Computed values

r²SCAN+rVV10 predicts that Au2CsPSe4 (space group I222) has a magnitude of the Au quadrupole coupling constant of 558 MHz and a highest NQR transition frequency for Au of 283 MHz.

r²SCAN+rVV10 gives Se2F (space group P1) a √⟨u²⟩ per Cartesian component for Se at 0 K of 0.050 Å and a √⟨u²⟩ per Cartesian component for F at 0 K of 0.080 Å.

r²SCAN+rVV10 gives PdTe4 (space group Pmna) a C44 of 1.9 GPa.

r²SCAN with HSE06 band edges gives a barium-on-magnesium antisite defect (BaMg) in MgBaO2 (space group P4/nmm) (in the growth regime where the defect forms most readily) a defect formation energy E^f for a mid-gap Fermi level of 2.30 eV.

r2SCAN gives InAuAg2 (space group I-4m2) an EFG V_zz (Au) of 1.79 ×10²¹ V/m², a (V_xx − V_yy)/V_zz at the Au site of 0.00, a magnitude of the Au quadrupole coupling constant of 23.7 MHz and a highest NQR transition frequency for Au of 11.9 MHz.

r2SCAN gives Sr2NiAuSn4 (space group Amm2) a magnitude of the Au quadrupole coupling constant of 84.6 MHz and a highest NQR transition frequency for Au of 43.5 MHz.

r²SCAN+rVV10 with HSE06 band edges predicts that PbBrF(001) on top of As2Te3(100) (remark: this method missed its lab check) has a band offset CBM(PbBrF) − CBM(As2Te3) of -0.14 eV.

r²SCAN + spin-orbit coupling predicts that CuGdOTe (space group P4/nmm) has a MCA constant of -0.14 MJ/m³ and a magnetocrystalline anisotropy (MCA) of -0.067 meV per magnetic atom.

r2SCAN predicts that SrIrO3 (space group R-3c) has an EFG V_zz (Ir) of 6.93 ×10²¹ V/m² and a (V_xx − V_yy)/V_zz at the Ir site of 0.03.

r2SCAN predicts that HfPd6Au2 (space group P42/mnm) has an EFG V_zz (Hf) of 1.40 ×10²¹ V/m², a (V_xx − V_yy)/V_zz at the Hf site of 0.02, a magnitude of the Hf quadrupole coupling constant of 114 MHz, a highest NQR transition frequency for Hf of 24.5 MHz, an EFG V_zz (Au) of -10.4 ×10²¹ V/m² and a (V_xx − V_yy)/V_zz at the Au site of 0.01.

r²SCAN + spin-orbit coupling predicts that IrNiCrMo (space group Pmmm) has an orbital magnetic moment of molybdenum with spins along the b axis of 0.006 μB, an orbital magnetic moment of iridium with spins along the b axis of 0.020 μB, a m_L(Mo) with spins along the a direction of -0.009 μB and a m_L(Cr) with spins along the a direction of -0.012 μB.

r²SCAN + spin-orbit coupling predicts that Hf2VNi9 (space group P4/mmm) has a MCA constant of -0.19 MJ/m³ and a magnetocrystalline anisotropy (MCA) of -0.17 meV per magnetic atom.

r²SCAN + spin-orbit coupling predicts that MoTe2 (space group P-6m2) (remark: The undoped crystal's own electrons and holes change the coefficient by 10 μV/K or more up to 10¹⁹ per cm³ at 900 K, and the second set's often at heavier doping and lower temperature too. Those values hang on the gap, and on giving electrons and holes the same relaxation time. r2SCAN usually makes a gap too narrow. HSE06 gives these bands a gap of 1.17 eV) has a σ_c/τ (undoped, 600 K) of 0.00069 ×10¹⁸ per Ω m s and a σ_c/τ (undoped, 900 K) of 0.022 ×10¹⁸ per Ω m s.

r²SCAN + spin-orbit coupling predicts that KVCl2F2 (space group Cmmm) has an orbital moment per V atom for M ∥ [1 −0.15 0.12] of -0.036 μB and an orbital moment per V atom for M ∥ [0.14 1 0.05] of -0.033 μB.

r²SCAN + spin-orbit coupling gives alpha-IrV an orbital moment μ_L of V for spins parallel to the c axis of 0.010 μB and an orbital magnetic moment of vanadium with spins along the b axis of 0.011 μB.

r²SCAN + spin-orbit coupling gives GaGeSe (space group R-3m) (remark: The undoped crystal's own electrons and holes change the coefficient by 10 μV/K or more up to 10¹⁸ per cm³ at 900 K, and the second set's often at heavier doping and lower temperature too. Those values hang on the gap, and on giving electrons and holes the same relaxation time. r2SCAN usually makes a gap too narrow. HSE06 gives these bands a gap of 0.98 eV) an intrinsic a-axis conductivity per unit relaxation time (σ_a/τ) at room temperature of 3.2e-06 ×10¹⁸ per Ω m s and a σ_c/τ (undoped, 300 K) of 6.3e-06 ×10¹⁸ per Ω m s.

r²SCAN with HSE06 band edges gives gadolinium at the sodium position (GdNa) in Be2Na4K2O5 (space group P42/mnm) (4e site, x = 0, y = 0, z = 0.23, in the growth limit that most favours the defect) (remark: further charges may be stable) an energy of formation for net charge +2 with the electron chemical potential at the VBM of -3.82 eV.

r2SCAN predicts that TaRhIrPd (space group Pmmm) has an EFG V_zz (Ir) of 8.00 ×10²¹ V/m², a (V_xx − V_yy)/V_zz at the Ir site of 0.84, a magnitude of the Ir quadrupole coupling constant of 158 MHz, a highest NQR transition frequency for Ir of 87.7 MHz and a (V_xx − V_yy)/V_zz at the Pd site of 0.06.

r2SCAN gives Sr4Ca5Mg2 (space group P2/m) a DOS at E_F of 0.70 per eV per atom and a bare Sommerfeld coefficient of 18.0 mJ/(mol K²).

r²SCAN with HSE06 band edges gives the oxygen self-interstitial (O(i)) in Sr3B6O11F2 (space group P21) a charge-state transition level (+/2+) referenced to the VBM of 0.13 eV.

r²SCAN + spin-orbit coupling gives holes in C4H5LiO2 (space group C2/c) a Seebeck coefficient at room temperature and a carrier concentration of 1e+21 cm⁻³ of 69 μV/K.

r2SCAN predicts that Ni2IrPd (space group P4/mmm) has an EFG V_zz (Ir) of 7.12 ×10²¹ V/m² and a (V_xx − V_yy)/V_zz at the Ir site of 0.00.

r2SCAN predicts that iridium-193 Mössbauer spectra of Ir2Sc7Te2 (space group Imm2) has a Mössbauer quadrupole splitting of iridium of 5.36 mm/s, an EFG V_zz (Ir) of 33.1 ×10²¹ V/m² and a (V_xx − V_yy)/V_zz at the Ir site of 0.55.

r2SCAN predicts that iridium-193 Mössbauer spectra of ZnIrTi4 (space group P4/mmm) has a Mössbauer quadrupole splitting of iridium of -1.77 mm/s, an EFG V_zz (Ir) of -11.5 ×10²¹ V/m² and a (V_xx − V_yy)/V_zz at the Ir site of 0.00.